DFT results

Formula	Symmetry	Method	Result
WNi14Ga	P4/mmm	DFT-r2SCAN	nearest neighbours (Ni–Ni) 2.46 Å; nearest neighbours (Ni–Ga) 2.50 Å; nearest neighbours (W–Ni) 2.50 Å
CuGa2AsS2	No. 119	r²SCAN+SOC	valence spin splitting 0.00 meV; conduction spin splitting 0.00 meV; conduction spin splitting coefficient α 0.17 eV Å
La2Ag3Zn	Pmm2	DFT-r2SCAN	energy of formation -0.3 eV per atom
tantalum tin arsenide (Ta12Sn3As)	No. 47	DFT-r2SCAN	states at the Fermi level 0.99 per eV per atom
Hf4Ti2In3 intermetallic	No. 12	DFT-r2SCAN	electrons per atom (filled shells, In 5p) 2.4; band centre from the Fermi level (filled shells, In 5p) -2.63 eV
FeNi2Cu	Pmmm	DFT-r2SCAN	unscreened plasma energy of free electrons 6.64 eV; least unscreened plasma energy over polarisations 5.88 eV; lowest plasmon 11.44 eV; plasmonic quality −ε1/ε2 at 633 nm 0.27; sunlight absorbed by an opaque piece 32 %; daylight through a 10 nm film 18 %
Zn2MnTeO6	No. 15	r²SCAN+U	elastic constant (C46) 3.4 GPa
potassium ruthenium tungsten oxide (K2RuW3O12)	No. 166	DFT-r2SCAN	distance to the next valence band of its spin 0.59 eV
lanthanum rhodium indium boride (La2Rh5InB2)	No. 127	DFT-r2SCAN	mean Bader basin volume (La) 18.0 Å³; mean Bader basin volume (Rh) 17.5 Å³; mean Bader basin volume (In) 18.6 Å³; mean Bader basin volume (B) 8.2 Å³
C30H22Cl2CuN2O12	No. 2	r²SCAN+rVV10	volume 10 Å³ per atom
protactinium ruthenium vanadium oxide (PaRuV2O8)	No. 65	DFT-HSE06	sizes of the largest moments within atomic spheres (V) 0.79 μB; sizes of the largest moments within atomic spheres (Ru) 0.64 μB
yttrium tungsten oxide (Y2WO6)	No. 19	DFT-r2SCAN	mean Bader basin volume (Y) 12.4 Å³; mean Bader basin volume (W) 8.6 Å³; mean Bader basin volume (O) 13.9 Å³
sodium manganese chromium chloride (NaMnCrCl6)	No. 163	r²SCAN+U	net moment 0.9 μB per atom
Nb2RhS6	C2/m	r²SCAN+rVV10	reflectance (450 nm) 34 %; reflectance (550 nm) 35 %; reflectance (633 nm) 36 %; reflectance (650 nm) 35 %
Zr2RhAu intermetallic	No. 123	DFT-r2SCAN	reflectance (450 nm) 35 %; reflectance (550 nm) 52 %; reflectance (633 nm) 65 %; reflectance (650 nm) 68 %
SrBiMnSbO6	No. 7	r²SCAN+U	energy above hull 1 meV/atom; density 7.08 g/cm³; formation energy with spin-orbit coupling -2.031 eV/atom
Ba2AuGa3Al4 intermetallic	No. 115	DFT-r2SCAN	field gradient Vzz (Ba) -3.47 ×10²¹ V/m²; field gradient's asymmetry (Ba) 0.57; quadrupole coupling size (Ba) 19.8 MHz; highest NQR line (Ba) 10.4 MHz
DyBi2O4Br	P4/mmm	DFT-r2SCAN	electron density of states mass 0.28 m_e; effective density of conduction states at 300 K 3.7e+18 per cm³; distance to the next conduction band 2.05 eV; hole mass 0.99 m_e; hole density of states mass 1.9 m_e; effective density of valence states at 300 K 6.6e+19 per cm³
strontium chromium oxide (Sr2CrO4)	No. 33	r²SCAN+U	field gradient Vzz (Cr) 2.18 ×10²¹ V/m²; field gradient's asymmetry (Cr) 0.67; quadrupole coupling size (Cr) 7.92 MHz; highest NQR line (Cr) 4.25 MHz
CsPuGeS3	No. 11	r²SCAN+rVV10	nearest neighbours (Ge–S) 2.30 Å; nearest neighbours (Pu–S) 2.76 Å; nearest neighbours (Cs–S) 3.50 Å
K2AsOF5	No. 107	DFT-r2SCAN	distance to the next valence band 0.00 eV
AgAs2O6	No. 15	DFT-r2SCAN	mean electron mass 4.50 electron masses
InGeF5	Immm	DFT-r2SCAN	electron mass (along a) 0.60 m_e; electron mass (along b) 0.73 m_e; electron mass (along c) 1.7 m_e
zirconium tin telluride (Zr4SnTe5)	No. 12	r²SCAN+rVV10	unscreened plasma energy of free electrons 2.93 eV; least unscreened plasma energy over polarisations 1.78 eV; lowest plasmon 16.79 eV; sunlight absorbed by an opaque piece 57 %; daylight through a 10 nm film 37 %; width of hyperbolic range 0.00 eV